Simulation summary

## Rb$_2$AgCoCl$_6$ (10-10) surface [#164], 5.9 Å film
TM results
ionization potential: 4.88 eV

## Y$_2$CN$_2$O$_2$ (11-20) surface [#164], 5.5 Å film
r²SCAN+rVV10 results
ionization potential: 4.54 eV

## orthorhombic gadolinium(III) fluoride (100) surface, 9.8 Å film
PBEsol results
ionization potential: 7.31 eV

## NbO$_2$I [#62], 2D sheet, 1 layer
r²SCAN+D3(BJ) results
ionization potential: 5.91 eV

## Ag$_2$HgGeSSe$_3$ (010) surface [#8], 12.4 Å film
WC results
ionization potential: 5.58 eV

## Nb$_3$SBr$_7$ [#156], 2D sheet, 1 layer
r²SCAN+D3(BJ) results
remark: doubtful
ionization potential: 6.15 eV

## Ca2LuSbO6 [R-3], (11-20) surface, 5.7 Å film
optPBE-vdW results
ionization potential: 5.61 eV

## BiF3 [Pnma], (100) surface, 16.3 Å film
PBEsol results
ionization potential: 7.25 eV

## germanium (101) surface [#136], 9.7 Å film, hydrogen-capped
TASK results
ionization potential: 5.22 eV

## manganese fluorotitanate (001) surface [#225], 7.9 Å film
r²SCAN+rVV10 results
ionization potential: 7.04 eV

## Ge$_6$TeSe$_5$ (010) surface [#8], 17.8 Å film
rev-vdW-DF2 results
ionization potential: 5.02 eV

## MnNiS$_4$, As atom occupying a S lattice site (next to 1 Mn and 2 Ni) in a sheet, 1 in 24
HSE06 results
remark: doubtful
ionization potential: 5.93 eV